Compound  Symmetry  Case  Functional  Formation enthalpy [eV/atom]  lab value
cubic ThTaN3  -  -  r2SCAN meta-GGA  -1.49  -
Zr6Ru7Ga16  Fm-3m  -  r2SCAN meta-GGA  -0.52  -
RbBaVS4  P21/m  -  r2SCAN+rVV10  -1.63  -
AgCuI2  I-42d  -  r2SCAN meta-GGA  -0.25  -
wurtzstannite copper zinc germanium sulfide  -  -  r2SCAN meta-GGA  -0.56  -
La16RePd15Sb32  I-42m  -  r2SCAN+rVV10  -0.96  -
LiMn4N4  I4/m  -  r2SCAN meta-GGA  -0.51  -
Ag2Ga2Se3S  C2  -  r2SCANh  -0.61  -
Hg7Zn24GeS32  Cm  -  r2SCANh  -0.81  -
Zn2GeSiP4  I-4  -  r2SCAN meta-GGA  -0.34  -
K2AgVSe4  Fddd  -  r2SCAN+rVV10  -0.99  -
CaGd4O7  P-1  -  HSE06 hybrid DFT  -3.42  -
Na3ZrNbSi3O12  Cc  -  r2SCAN+rVV10  -2.94  -
Ba2Pd7  R-3m  -  r2SCAN meta-GGA  -0.46  -
RhB26N27  Cm  -  r2SCAN+rVV10  -1.28  -
Rb2Na(SO3)(OH)3  R3  no spin  r2SCAN meta-GGA  -1.30  -
pyrochlore holmium stannate  -  -  r2SCAN meta-GGA  -2.87  -
Cu16Hg7CdGe8S32  Cm  -  r2SCANh  -0.43  -
Ga3O3N  R-3m  -  r2SCAN+rVV10  -1.68  -
GaAlO3  Pna21  -  HSE06 hybrid DFT  -2.53  -
La4Bi2O  I4/mmm  -  r2SCAN meta-GGA  -1.59  -
tetragonal zirconia  -  -  r2SCAN meta-GGA  -3.73  ZrO2 (phase not stated): formation enthalpy -1100 kJ/mol, or -3.7 eV/atom (293 K)
VMoC  P3m1  -  r2SCAN meta-GGA  -0.35  -
CdGa4Sb4Te  R3m  -  HSE06+D3  -0.22  -